Simulation summary

DFT (PBEsol) run on Y at the coincidence-site-lattice (CSL) interface of Cu(111) and trigonal Ta2N(0001) with Ta termination, one solute atom per 0.72 nm², matched at 13:9 surface cells, rotated by 13.9°, Ta2N strained by -1.2% and -1.2% (remark: not checked against measurements; an idealized interface, with no sites tried inside the Ta2N) finished: E_seg,min (from a bulk Cu substitutional site, negative if bound) = -0.31 eV
r2SCAN+rVV10 run on Sn(NMe2)4 adsorbed on α-cristobalite SiO2(101) with 4.9 F per nm², coverage 0.61 per nm², intact finished: deformation energy of the substrate = 1.73 eV, adsorbate distortion energy = 0.47 eV, interaction term of the adsorption energy, with adsorbate and surface in their deformed geometries = -3.07 eV, nonlocal dispersion component of E_ads = -0.65 eV
DFT (r2SCAN) run on hexagonal NV (P-6m2), vacancy-mediated migration of germanium, on N's site, paired with a vacancy of N (remark: a structure wasn't relaxed in its final electronic state) finished: QTAIM charge of Ge in the ground-state configuration = -0.76 e, μ(Ge) in the lowest-energy state = 0 Bohr magnetons, defect relaxation volume in the ground state = 13.7 Å3, closest Ge-V contact in the lowest-energy structure = 2.21 angstrom, closest Ge-N contact in the lowest-energy structure = 2.77 angstrom
rev-vdW-DF2 run on SiH3CH3 adsorbed on the CH3-precovered, Si-terminated C54-TiSi2(111) surface (10.3 CH3/nm²), 1.36 nm² cell (remark: this method missed its lab check on clean surfaces; the surface itself rearranges; the layer rearranges into a lower form than its reference; the layer has a lower arrangement that the search missed; may include a further rebuilding of the surface) finished: E_ads (negative if bound) = -0.25 eV
DFT (PBEsol) run on Ga-La codoped zincblende AlN with 12.5% and 12.5% of the cations replaced, respectively, stress-free, one quasi-random Al36Ga6La6N48 cell (remark: not checked against measurements) finished: relative energy (wurtzite phase = 0) = 28.6 meV per formula unit
DFT (r2SCAN) run on amorphous In-Ga oxide (In:Ga = 2:1), In atom (bonded to 6 O; 3.51 Å from the defect) at interstitial H (charge -1; as a hydroxyl; nearest metals In at 2.4 Å, In at 2.5 Å, In at 2.5 Å, In at 2.9 Å and Ga at 3.2 Å) (remark: not checked against measurements; a learned potential made the glass; it may ionize in a larger cell; metals trap two of the electrons, and in HSE06 such forms are almost never as stable as charge +1; includes a lasting rearrangement of the glass; without the cell's charged background, about 0.2 eV higher per unit of positive charge; with the core hole its sign may differ) finished: ΔE_B(In 1s, initial state) with respect to the pristine-film In average = 0.06 eV, defect-induced initial-state shift in the In 1s binding energy of the same atom = 0.21 eV
r2SCAN ΔSCF on r2SCAN+rVV10 geometries run on fluorinated monoclinic HfO2(-111) surface (18.3 F/nm²), Hf atom (bonded to 4 N, and to F of the surface) of intact adsorbed Hf(NEtMe)4, coverage 0.76 per nm² (remark: its lab check passed, but had no case like this; the surface is metastable, as it has a lower form; its calibration, in a metal, may not carry over; a bond of the surface opens; less sure for a transition metal in a compound) finished: Hf 4f7/2 core-level binding energy (CLBE, from the surface's pre-adsorption vacuum level, aligned to one measured peak) = 21.61 eV
LC-ωPBE-D3(BJ)/SMD//B3LYP-D4 run on aqueous oxidation of the Si-Si bond of Si(OH)-Si at a corner of a ten-atom cage cut from silicon and capped with H, as on a (111) face (a cluster model of silicon) by H2O2 with F⁻, 3 further explicit waters, etchant at 1 mol/L, its parts already together, multistep oxidation (remark: this method missed its lab check; in ωB97M-V/SMD it lies below a neighboring minimum, so is no barrier from that side) finished: Gibbs free energy of the first transition state (Si-O bond formation and H transfer) relative to the separated reactants at 25 °C = 63.4 kJ mol⁻¹
r2SCAN+rVV10 run on hydroxylated α-Al2O3(0001), with 15.3 bridging OH per nm², band of the O-H stretch of hydrogen-bonded OH bonded to two Al (the 2nd highest in wavenumber of 4 such; one mode per cell) at the reacting site after the step O-H* + (O)2HfCl2* → (O)3HfCl* + HCl (earlier: HfCl4 binds at O-H and loses Cl as HCl, then the grafted group loses Cl as HCl to another O-H), 1.4 nm² cell (remark: such values missed their lab check in r2SCAN+rVV10; the product may have lower forms; rough for a hydrogen-bonded group) finished: band position with Morse anharmonic correction = 3564 cm⁻¹
PBEsol ΔSCF on r2SCAN+rVV10 geometries run on bare (0001)-oriented slab of hexagonal La2O3, Xe atom (bonded to La of the surface) of reacted XeF2 (split into Xe (on La) and 2 × F (on La)), coverage 0.83 per nm² (remark: its lab check passed, but had no case like this; other products may be lower; a little less sure, as it converged slowly) finished: Xe 3d5/2 core-level binding energy (CLBE, from the surface's pre-adsorption vacuum level, aligned to one measured peak) = 675.95 eV
HSE06 on r2SCAN geometries run on amorphous Ga-Zn oxide (Ga:Zn = 1:2), Ga atom (bonded to 4 O at 1.81 to 1.88 Å) (the lower in coupling of 2 such), defect-free, quenched sample 6 (remark: such values missed their lab check; a learned potential made the glass; the sign means little, as η is near 1) finished: C_Q(⁷¹Ga) = 13.2 MHz
r2SCAN on HSE06 geometries run on bixbyite In2O3, Hf_In–V_In pair, charge -1, spin 1/2, on the In site with 6 O at a mean 2.18 Å and the In site with 6 O at a mean 2.19 Å, about C1 symmetry, nucleus: In with 6 O at 2.06 to 2.30 Å, 2.3 Å from the atom with the most spin (remark: this charge is never the stable one; the isotropic part lacks core polarization) finished: ¹¹⁵In isotropic hyperfine constant = -161 MHz, anisotropic ¹¹⁵In hyperfine interaction constant b (A∥ = a + 2b) = -2.43 MHz
rev-vdW-DF2 run on H/Mo(100) penetration TS, the most weakly bound atom of an adsorbed layer of 15.1 H atoms/nm² (12 per cell), with the others left on the surface, between its most stable site on the surface and that up to 2.15 Å deep finished: largest atomic displacement in the host lattice caused by all the cell's hydrogen atoms together = 0.40 angstrom, lattice distortion energy of the host per cell, induced by all H atoms together = 1.21 eV
PBE0-D3(BJ) on r2SCAN+rVV10 geometries run on amorphous phase of Nb2O5, reaction Nb-O + HCl → Nb-Cl + H-O of one molecule with one Nb-O bond, at one 1.94 Å bond picked as typical, with the attacked Nb bonded to 7 O, and the leaving O to 2 Nb at an angle of 166° to the bond (remark: a learned potential made the glass; the molecule falls apart with no barrier; the attacked bond doesn't fully break) finished: calculated Γ-point band gap of the product supercell = 4.24 eV
ωB97M-V/SMD//B3LYP-D4 run on GeH(GeH3)(OH)-H + H2O2 reaction (Ge–H oxidation, aqueous, Ge cluster model), 3 further explicit waters, etchant at 1 mol/L, multistep oxidation (remark: this method missed its lab check; ωB97M-V's barriers for Ge and SiGe are far above those from measured etch rates) finished: Gibbs free energy barrier at 25 °C (largest rise from the reactants or any preceding minimum) = 154.9 kJ mol⁻¹, log10 k (Eyring, per bond, k in s⁻¹, 25 °C, 1 M etchant) = -14.3, log_10 of the per-bond second-order Eyring rate constant (M⁻¹ s⁻¹) at 25 °C in the dilute limit = -14.3
rev-vdW-DF2 run on H/NiSi2(111) (adatom, Si-terminated surface, preadsorbed Cl at 7.8 nm⁻²), 1.15 nm² cell (remark: this method missed its lab check on clean surfaces) finished: ΔE_form, H2(g) reference = 0.14 eV, E_ads − E_ads(clean surface), positive if weaker = 0.42 eV